Calculated properties

formula & system & method & remark & result \\
\hline
amorphous In-Ga-Zn-O (In:Ga:Zn = 1:3:6) & O atom (neighbours Ga at 1.84 Å (which has 4 O), Ga at 1.96 Å (3 O), Zn at 2.08 Å (4 O), Zn at 2.14 Å (5 O); 3.02 Å from the defect) at an O vacancy holding two H (charge 0; as two H on metals; the missing O was bonded to 1 Ga and 3 Zn; nearest metals Zn at 2.0 Å, Zn at 2.1 Å, Ga at 2.6 Å, Zn at 2.8 Å and Zn at 3.3 Å) & HSE06 on r2SCAN geometries & such values missed their lab check; a learned potential made the glass & oxygen-17 quadrupolar coupling C_Q -3.56 MHz; EFG asymmetry parameter η 0.84 \\
amorphous In-Ga-Zn-O (In:Ga:Zn = 1:3:2) & O atom (bonded to 2 Ga and 1 Zn; to 2 Ga and 2 Zn without the defect; 3.94 Å from the defect) at an O vacancy (charge +2; the missing O was bonded to 1 In, 1 Ga and 1 Zn; nearest metals In at 2.2 Å, Ga at 2.5 Å, Zn at 2.7 Å, Zn at 3.0 Å and Ga at 3.8 Å) & r²SCAN & not checked against measurements; a learned potential made the glass; includes a lasting rearrangement of the glass; without the cell's charged background, about 0.2 eV higher per unit of positive charge; with the core hole its sign may differ & ΔEB(O 1s, initial state) with respect to the pristine-film O average -0.30 eV; change in the atom's initial-state O 1s binding energy on introducing the defect -0.60 eV \\